MnTe (P63/mmc), +0.75% shear strain between [0001] and [1-100]
functional: LDA (VWN)
remark: doubtful
density of states within about 0.2 eV of the Fermi energy: 0.464 states/eV per atom

GeSi11 (P3m1)
functional: WC
atomic volume: 20.6 Å³/atom

K-Ag-Au-Bi compound K4AgAuBi2 (C2/m), +0.5% biaxial strain in the (100) plane
functional: DFT (PBE)
electron band mass: 0.20 mₑ

Ge3SeTe2 (C2/m), at 2 GPa
functional: PET-OMat-S (machine-learned potential)
atomic volume: 24.7 Å³/atom

tin zinc oxide (Sn2ZnO3) (Cmm2)
functional: SevenNet-l3i5+D3(BJ) (machine-learned potential)
atomic volume: 17.2 Å³/atom

ordered In1.5Ga0.5AsBi (P-4m2)
functional: DFT (PBE)
mass density: 6.158 g/cc
average nearest-neighbor distance: 2.740 angstrom
cell length a: 4.538 angstrom
unit cell dimension c: 12.86 angstrom
mean Bi-site bond distance (CN = 4): 2.849 angstrom

Pt7Ag (Fm-3m)
functional: PET-OMat-S (machine-learned potential)
compression modulus: 224 GPa

delta-GaSe, -2.4% biaxial strain in the (0001) plane
functional: r2SCAN+D3(BJ)-ATM
strain energy Es: 11.75 meV per atom
mean in-plane stress σ∥ (positive = tensile): -3.303 GPa

Mg2CdAsP (Pmm2), -1.2% uniaxial strain along [010]
functional: PET-OMAD-S (machine-learned potential)
atomic volume: 20.2 Å³/atom

cubic ZnSe, +1% biaxial strain in the (001) plane
functional: Stillinger-Weber (force field)
strain energy Es: 1.318 meV per atom
mean in-plane stress σ∥ (positive = tensile): 0.937 GPa

hafnium tin oxide (HfSn3O8) (Pmmm)
functional: rev-vdW-DF2
calculated lowest direct bandgap: 1.346 eV

Fe (I4/mmm), -3% biaxial strain in the (100) plane, other dimensions held
functional: DFT (PBE)
density of states within about 0.4 eV of the Fermi energy: 1.276 states/eV per atom
maximum atom-resolved spin moment: 1.317 Bohr magnetons
mean in-plane stress σ∥ (positive = tensile): -17.53 GPa
experiment: unstrained Fe (fcc, Fm-3m): ordered moment = 0.7 μB (for Fe, metastable fcc phase)